[transition-state theory on optB88-vdW//r²SCAN+rVV10] clean (111) facet of Cu, reaction HfCl4 → HfCl3* + Cl* at a full inhibitor layer of 1,2-ethanedithiol (bound by ethanedithiol → C2H5S2* + ½ H2; 6.1 per nm²), less one molecule per cell,, 1.48 nm² cell, gas at 10 Pa (remark: not checked against measurements; a surface atom is drawn up, over an unknown barrier; an unconfirmed saddle; the product can fall back, so it assumes a further step that takes 1 s; the reference layer relaxed to a lower form; with estimated vibrations): base-10 logarithm of the per-site net rate in s⁻¹ at 150 °C, assuming no competing reactions = -21.1, base-10 logarithm of the per-site net rate in s⁻¹ at 250 °C, assuming no competing reactions = -18.0, base-10 logarithm of the per-site net rate in s⁻¹ at 350 °C, assuming no competing reactions = -17.0
[transition-state theory on r²SCAN+rVV10] bare TiN(100), reaction HfCl4 → HfCl3* + Cl* at a full inhibitor layer of aniline (bound by aniline → C6H6N* + ½ H2; 4.5 per nm²), less one molecule per cell,, 1.78 nm² cell, gas at 10 Pa (remark: not checked against measurements; from a constrained structure, not a true saddle; the top may be a constrained point on the way into the layer; with estimated vibrations): base-10 logarithm of the per-site net rate in s⁻¹ at 150 °C, assuming no competing reactions = 1.2, base-10 logarithm of the per-site net rate in s⁻¹ at 250 °C, assuming no competing reactions = 0.8, base-10 logarithm of the per-site net rate in s⁻¹ at 350 °C, assuming no competing reactions = 0.6
[transition-state theory on ωB97M-V//r²SCAN+rVV10] a-SiO₂ with an OH site density of 4.1 sites/nm², reaction O-H* + RuCpEt(CO)2 → O-Ru(C5H5)(CO)2* + C2H6 (RuCpEt(CO)2 = dicarbonyl(cyclopentadienyl)(ethyl)ruthenium) at a full inhibitor layer of acetic acid (bound by AcOH + OH* → C2H3O2* + H2O; 3.4 per nm²), 1.45 nm² cell, gas at 10 Pa (remark: not checked against measurements; a higher saddle may lie on the way; a spectator ligand has slipped on or left its metal; an unconfirmed saddle; one patch of a glass that a learned potential made; the separated products may be too high; the slab has a lower form; with estimated vibrations): base-10 logarithm of the per-site net rate in s⁻¹ at 150 °C, assuming no competing reactions = -32.7, base-10 logarithm of the per-site net rate in s⁻¹ at 250 °C, assuming no competing reactions = -26.7, base-10 logarithm of the per-site net rate in s⁻¹ at 350 °C, assuming no competing reactions = -22.6
[transition-state theory on HSE06-D3(BJ)//r²SCAN+rVV10] hydroxylated monoclinic HfO2(-111), with 2.3 terminal OH and 2.3 bridging OH per nm², reaction O-H* + Hf(NEtMe)4 → O-Hf(NEtMe)3* + HNEtMe (Hf(NEtMe)4 = tetrakis(ethylmethylamido)hafnium), 1.31 nm² cell, gas at 10 Pa (remark: r2SCAN+rVV10 missed its lab check on sticking probabilities): base-10 logarithm of the per-site net rate in s⁻¹ at 150 °C, assuming no competing reactions = 4.1, base-10 logarithm of the per-site net rate in s⁻¹ at 250 °C, assuming no competing reactions = 4.1, base-10 logarithm of the per-site net rate in s⁻¹ at 350 °C, assuming no competing reactions = 4.0, base-10 logarithm of the per-site net rate in s⁻¹ at 450 °C, assuming no competing reactions = 4.0